C16 Zr$_2$Fe by r2SCAN → formation energy from the elements 0.03 eV atom⁻¹
InAlPAs (P3m1, #156), $\mathrm{Ga_{Al}}$ (site 1 of 3), 1 in 9 by PBEsol → substitution energy 0.32 eV
SnCuO2 (P4mm), sheet, 3 layers by LDA → calculated VBM–CBM gap 0.00 eV
In$_2$AlGaO$_6$ (R3, #146) by r2SCAN → volume 10.6 Å³ per atom